Computed values

* Cs2LiIrBr6 [P-3m1], (11-20) surface, 14.9 Å film: DFT (LDA) calculated smallest valence-to-conduction band gap at the same k-point 1.415 eV
* ordered Rb0.5K0.5Cl (110) surface [#225], 5.4 Å film: DFT-HSE06 calculated smallest valence-to-conduction band gap at the same k-point 5.358 eV
* ordered Hg0.2Zn0.8S0.6Se0.4 (100) surface [#44], 7.9 Å film: HISS+SOC calculated smallest valence-to-conduction band gap at the same k-point 2.834 eV
* AgHS (110) surface [#40], 10.8 Å film: TPSS calculated smallest valence-to-conduction band gap at the same k-point 1.700 eV
* InAlBP3 (100) surface [#31], 11.1 Å film: DFT (LDA) calculated smallest valence-to-conduction band gap at the same k-point 1.118 eV
* Ag2CuSnSe4 (100) surface [#82], 11.7 Å film: DFT-r2SCAN (remark: doubtful: the gap is so narrow that the bands may be crossed or inverted) calculated smallest valence-to-conduction band gap at the same k-point 0.102 eV
* MgCdHgS3, (010) film, about 8 Å thick ({100} on the underlying tetragonal axes), with Te for the outermost S: DFT-HSE06 calculated smallest valence-to-conduction band gap at the same k-point 1.576 eV
* K2HgSnSe4 (100) surface [#121], 12.0 Å film: DFT-r2SCAN calculated smallest valence-to-conduction band gap at the same k-point 2.124 eV
* BaN6 [P21/m], (010) surface, 6.5 Å film: HISS calculated smallest valence-to-conduction band gap at the same k-point 5.419 eV
* silver(I) fluoride (10-10) surface [#194], 7.9 Å film: DFT-HSE06 calculated smallest valence-to-conduction band gap at the same k-point 1.580 eV; vs experiment: bulk AgF (Fm-3m): smallest direct gap = 4.63 eV (single crystal, direct transition at zone centre)
* Ca2AsI (11-20) surface [#166], 6.5 Å film: DFT-HSE06 calculated smallest valence-to-conduction band gap at the same k-point 1.368 eV
* Pb3SnO6 [R-3]: DFT-HSE06 calculated smallest valence-to-conduction band gap at the same k-point 2.555 eV
* LuTlPo2 (11-20) surface [#166], 8.8 Å film: HSE12s calculated smallest valence-to-conduction band gap at the same k-point 1.618 eV
* Mg2PbF6 [P-31m], (10-11) surface, 10.3 Å film: DFT-HSE06 calculated smallest valence-to-conduction band gap at the same k-point 6.385 eV
* In4S3Se3 [Pm]: r²SCAN+D3(BJ) calculated smallest valence-to-conduction band gap at the same k-point 0.935 eV
* ordered Sn0.5Ge0.5 (10-10) surface [#186], 7.5 Å film, hydrogen-capped: HSE12s calculated smallest valence-to-conduction band gap at the same k-point 1.337 eV
* BeZn4S5 [I-4m2]: sX-LDA calculated smallest valence-to-conduction band gap at the same k-point 3.547 eV, direction-averaged hole mass m_h (harmonic mean) 0.440 m0
* Hf2Pt3S7Se3 [#8], ultrathin sheet, 1 layer: r²SCAN+rVV10 calculated smallest valence-to-conduction band gap at the same k-point 1.109 eV
* HfSn2SiO8 [#71]: DFT-HSE06 calculated smallest valence-to-conduction band gap at the same k-point 4.020 eV
* CdAt2 [#164]: rev-vdW-DF2 calculated smallest valence-to-conduction band gap at the same k-point 1.307 eV
* Cs2AgNbS4 (010) surface [#70], 14.1 Å film: HISS+SOC calculated smallest valence-to-conduction band gap at the same k-point 3.130 eV
* BaCuAs (001) surface [#198], 9.9 Å film: AM05 calculated smallest valence-to-conduction band gap at the same k-point 1.138 eV
* Ca2ScBiO6 [#14]: MS1 calculated smallest valence-to-conduction band gap at the same k-point 2.939 eV
* CuGa2AsSe2 (010) surface [#36], 10.3 Å film: DFT-PBEsol calculated smallest valence-to-conduction band gap at the same k-point 0.853 eV
* K2CdGeSe4 (100) surface [#121], 4.0 Å film: r²SCAN+D3(BJ) calculated smallest valence-to-conduction band gap at the same k-point 2.630 eV
* ordered Hf0.5Zr0.5Se1.5Te0.5 [#12], ultrathin sheet, 2 layers: HSE06+D3 calculated smallest valence-to-conduction band gap at the same k-point 0.546 eV
* ZrSn2S2Se4 [#8]: DFT (LDA) calculated smallest valence-to-conduction band gap at the same k-point 0.641 eV
* CsSnSbBr6 [#149]: N12-SX calculated smallest valence-to-conduction band gap at the same k-point 3.376 eV
* Ag2GaBS4 (100) surface [#82], 13.7 Å film: r²SCAN+rVV10 calculated smallest valence-to-conduction band gap at the same k-point 1.701 eV
* La3Ta2N6 (101) surface [#139], 7.9 Å film: DFT-HSE06 calculated smallest valence-to-conduction band gap at the same k-point 0.163 eV
* ordered Cd0.2Hg0.8S0.4Se0.6 (100) surface [#119], 8.5 Å film: DFT-PBEsol calculated smallest valence-to-conduction band gap at the same k-point 0.642 eV
* Zr2Sn3S7Se3 [#8]: HISS calculated smallest valence-to-conduction band gap at the same k-point 2.089 eV